compound	space group	system	functional	remark	result
triclinic Al7RuSi16O48	#1	-	r²SCAN+rVV10	the magnetic order is undecided	net magnetic moment μ 0.04 μ_B/atom
monoclinic Y17Ga6CmO36	#8	-	r²SCAN	-	theoretical density 5.72 g/cc; decomposition energy ΔE_d (compound minus competing phases) 3 meV atom⁻¹; cohesive energy per atom 6.65 eV atom⁻¹
rhombohedral RhKGeSeS3	#148	(0001) surface	r²SCAN	-	surface energy γ 0.07 J m-2
MgNbRhZn	F-43m	(110) surface	r²SCAN	-	work function Φ 3.94 eV
orthorhombic ordered Mg0.75Zn1.25PtO4	#35	-	r²SCAN	-	theoretical density 7.70 g/cc; decomposition energy ΔE_d (compound minus competing phases) 18 meV atom⁻¹; cohesive energy per atom 4.41 eV atom⁻¹
cubic Al2Eu3Si3O12	#230	-	r²SCAN	the magnetic order is undecided	net magnetic moment μ 1.05 μ_B/atom
(H3O)3(N2O5)(NO3)3	P1	-	r²SCAN+rVV10	-	volume 10.2 Å³/atom
trigonal Ti4MgC3N2	#156	Cu as a dilute alloying solute	r²SCAN	-	ΔH_sol(Cu) 0.79 eV; solution energy of Cu referenced to its chemical potential at saturation 0.91 eV; V(cell with one Cu solute) − V(pristine cell) 7.1 Å3; change in heat of solution ΔH_sol on going from the elemental reference to saturation 0.12 eV
LiBa2Ag16	R3m	(10-11) surface	r²SCAN	-	surface energy γ 0.76 J m-2
rhombohedral Cd4OHBrCl4F2	#166	-	HSE06+D3	-	calculated band-gap energy 2.09 eV
Al2Si2O7	C2/m	-	HSE	-	volume 9.7 Å³/atom
monoclinic SrLaTiN3 (strontium lanthanum titanium nitride)	#15	-	r²SCAN	-	ΔE_f -1.60 eV atom⁻¹